DFT results

1. monoclinic ThRb2I4Br2 (C2/m, #12): r2SCAN+rVV10 electron density of states mass 4.4 m_e, effective density of conduction states at 300 K 2.3e+20 per cm³, distance to the next conduction band 0.00 eV, hole mass 1.2 m_e, hole density of states mass 2.1 m_e, effective density of valence states at 300 K 7.7e+19 per cm³
2. rhombohedral Be4LiP3 (R-3m, #166): r2SCAN electron density of states mass 2.9 m_e, effective density of conduction states at 300 K 1.3e+20 per cm³, distance to the next conduction band 0.24 eV, hole mass 0.65 m_e, hole density of states mass 1.2 m_e, effective density of valence states at 300 K 3.3e+19 per cm³
3. triclinic C10H30N4NiO6 (P-1, #2): r2SCAN+rVV10 electron density of states mass 12 m_e, effective density of conduction states at 300 K 1e+21 per cm³, distance to the next conduction band of its spin 0.30 eV, distance to the conduction bottom of the other spin 0.68 eV, hole mass 28 m_e, hole density of states mass 11 m_e
4. tetragonal Ba4P2O (I4/mmm, #139): r2SCAN+rVV10 electron density of states mass 0.34 m_e, effective density of conduction states at 300 K 5e+18 per cm³, distance to the next conduction band 0.58 eV, hole mass 0.55 m_e, hole density of states mass 1.2 m_e, effective density of valence states at 300 K 3.2e+19 per cm³
5. triclinic C8H8AgN3O3 (P-1, #2): r2SCAN+rVV10 electron density of states mass 6.6 m_e, effective density of conduction states at 300 K 4.3e+20 per cm³, distance to the next conduction band 0.07 eV, hole mass 2.9 m_e, hole density of states mass 4.2 m_e, effective density of valence states at 300 K 2.1e+20 per cm³
6. Na3Pb2US6 (C2/m): r2SCAN electron density of states mass 19 m_e, effective density of conduction states at 300 K 2.1e+21 per cm³, distance to the next conduction band of its spin 0.00 eV, hole mass 29 m_e, hole density of states mass 23 m_e, effective density of valence states at 300 K 2.7e+21 per cm³
7. C12H9BrN4O (P-1): r2SCAN+rVV10 electron density of states mass 4.8 m_e, effective density of conduction states at 300 K 2.6e+20 per cm³, distance to the next conduction band 0.12 eV, hole mass 2.4 m_e, hole density of states mass 7.2 m_e, effective density of valence states at 300 K 4.9e+20 per cm³
8. triclinic FeMg4O5 (P-1, #2): r2SCAN+U electron density of states mass 7.7 m_e, effective density of conduction states at 300 K 5.3e+20 per cm³, distance to the next conduction band of its spin 0.10 eV, hole mass 5.3 m_e, hole density of states mass 8.5 m_e, effective density of valence states at 300 K 6.2e+20 per cm³
9. orthorhombic K2Na2Sb2F10·3H2O (Cmcm, #63): r2SCAN electron density of states mass 2.2 m_e, effective density of conduction states at 300 K 8.4e+19 per cm³, distance to the next conduction band 0.00 eV, hole mass 9.7 m_e, hole density of states mass 11 m_e, effective density of valence states at 300 K 9.7e+20 per cm³
10. monoclinic ordered Cs1.5Na0.5NpSe3 (C2/m, #12): r2SCAN+rVV10 electron density of states mass 15 m_e, effective density of conduction states at 300 K 1.5e+21 per cm³, distance to the next conduction band of its spin 0.07 eV, hole mass 16 m_e, hole density of states mass 7.9 m_e, effective density of valence states at 300 K 5.6e+20 per cm³
11. hexagonal MgCsCl3 (P63/mmc, #194): r2SCAN+rVV10 electron density of states mass 0.37 m_e, effective density of conduction states at 300 K 5.7e+18 per cm³, distance to the next conduction band 1.13 eV, hole mass 2.3 m_e, hole density of states mass 2.1 m_e, effective density of valence states at 300 K 7.7e+19 per cm³
12. trigonal TiNa2F6 (P321, #150): r2SCAN electron density of states mass 22 m_e, effective density of conduction states at 300 K 2.6e+21 per cm³, distance to the next conduction band 0.00 eV, hole density of states mass 41 m_e, effective density of valence states at 300 K 6.7e+21 per cm³, distance to the next valence band 0.00 eV